Calculated properties

With hybrid DFT (HSE06), we obtain for an N atom (bonded to 3 Si at 1.70 to 1.78 Å; 1.8 Å from the defect's centre; 3.7 Å into the amorphous Si3N4 from the interface at the N face (000-1) of Al0.25Ga0.75N) at a Si dangling bond (backed by three N) (charge 0; spin moment 1 μB; 5.1 Å into the amorphous Si3N4 from the interface at the N face (000-1) of Al0.25Ga0.75N) in a stack of Si3N4 on the polar faces of Al0.25Ga0.75N (remark: one small model of the interface) a ground-state intrinsic atomic orbital charge q_IAO of N of -1.11 e.